{"formula": "HfZrN2", "sg": "P-6m2", "case": "(11-20) surface, 7.9 Å film", "xc": "r²SCAN", "work function [eV]": 3.97}
{"formula": "TiSi2-type titanium digermanide(001)", "case": "4.4 Å thin film", "xc": "GGA-PBEsol", "work function [eV]": 3.99}
{"formula": "HfTaPtSe6 (hafnium tantalum platinum selenide)", "case": "S-for-Se substitution (next to 1 Hf and 2 Ta) in a sheet, 1-in-18 replacement", "xc": "GGA-PBE", "work function [eV]": 4.75}
{"formula": "hexagonal LiAuSn intermetallic", "sg": "P63/mmc", "case": "(10-10) facet, 12.3 Å thin film", "xc": "GGA-PBE", "work function [eV]": 4.62}
{"formula": "rhombohedral Sr2N (distrontium nitride)", "sg": "R-3m", "case": "(11-20) facet, 3.8 Å thin film", "xc": "GGA-PBEsol", "work function [eV]": 1.88}
{"formula": "CoNiAl2 intermetallic", "case": "(110)-oriented slab, thickness t ≈ 10 Å", "xc": "r²SCAN", "remark": "doubtful", "work function [eV]": 4.83}
{"formula": "TiTaC (titanium tantalum carbide)", "case": "(11-20)-oriented slab, approx. thickness 9 Å, V instead of the outermost Ta", "xc": "r²SCAN", "work function [eV]": 3.38}
{"formula": "orthorhombic FeCo2 intermetallic", "sg": "Cmcm", "case": "(001) facet, 6.1 Å thin film", "xc": "vdW-DF-cx", "work function [eV]": 4.84}
{"formula": "orthorhombic LaSn2 intermetallic", "sg": "Cmmm", "case": "(100) facet, 4.5 Å thin film", "xc": "GGA-PBEsol", "work function [eV]": 3.33}
{"formula": "trigonal Ge2P2Te", "sg": "P-3m1", "case": "isolated sheet, 1-layer", "xc": "GGA-PBEsol", "work function [eV]": 5.02}
{"formula": "Al2Cu intermetallic", "case": "(001)-oriented slab, ≈13-Å-thick layer, film plane {111} in the underlying cubic frame", "xc": "r²SCAN", "work function [eV]": 4.20}
{"formula": "ordered InSe0.5S0.5", "case": "Sb-for-Se substitution in a sheet, 1-in-9 replacement", "xc": "r²SCAN", "remark": "doubtful", "work function [eV]": 6.20}
{"formula": "NbSn3S8", "case": "sheet", "xc": "GGA-PBEsol", "work function [eV]": 5.84}
{"formula": "rhombohedral InSbSeTe2", "sg": "R3m", "case": "isolated sheet, layer count 2", "xc": "PBE+D3(BJ)", "work function [eV]": 4.32}
{"formula": "tetragonal NiCuAl intermetallic", "sg": "I4mm", "case": "(100) facet, 7.3 Å thin film", "xc": "GGA-PBE", "work function [eV]": 4.46}
{"formula": "rhombohedral Nb2CN(11-20)", "sg": "R-3m", "case": "7.8 Å thin film", "xc": "GGA-PBEsol", "work function [eV]": 3.82}
{"formula": "tetragonal Sr2CuO2I2", "sg": "I4/mmm", "case": "isolated sheet, layer count 3", "xc": "PBE+D3(BJ)", "work function [eV]": 6.01}
{"formula": "TaNb", "case": "(010) film, about 14 Å thick ({110} on the underlying cubic axes)", "xc": "GGA-PBEsol", "work function [eV]": 4.71}
{"formula": "Pt2Mo-type VNi2", "sg": "Immm", "case": "(001) surface, 3.8 Å film", "xc": "GGA-PBEsol", "work function [eV]": 5.06}
{"formula": "monoclinic PtPdSi2 (platinum palladium silicide)", "sg": "P21/m", "case": "(010) facet, 5.4 Å thin film", "xc": "GGA-PBE", "work function [eV]": 4.66}
{"formula": "monoclinic Ti5VC6 (titanium vanadium carbide)", "sg": "C2/m", "case": "(010) facet, 13.6 Å thin film", "xc": "r²SCAN", "work function [eV]": 3.67}
{"formula": "tetragonal FeS (iron monosulfide)", "sg": "P4/nmm", "case": "isolated sheet, 1-layer", "xc": "PBE+D3(BJ)", "work function [eV]": 4.79}
{"formula": "monoclinic MoReS4 (molybdenum rhenium sulfide)", "sg": "Cm", "case": "isolated sheet, 1-layer", "xc": "PBE+D3(BJ)", "work function [eV]": 4.48}
{"formula": "NiAs2 (nickel diarsenide)", "case": "(111)-oriented slab, approx. thickness 10 Å, Bi instead of the outermost As", "xc": "WC", "work function [eV]": 4.01}